DFT results

Compound	Case	Method	Remark	Result
an N vacancy with added F near the interface of Si3N4 on Si(001)	0.1 Å into the Si from interface 1	HSE06	one site in one model; this method missed its lab check	isotropic Si-29 hyperfine coupling of the atom with the most spin (charge state +1) -121.7 MHz
interstitial H near the SiO2/Si(110) interface	7.5 Å into the Si from interface 2, bonded to 2 Si at charge +1, bonded to 1 Si at charge -1	HSE06	one site in one model; this method missed its lab check	isotropic Si-29 hyperfine coupling of the atom with the most spin (charge state 0) -118.1 MHz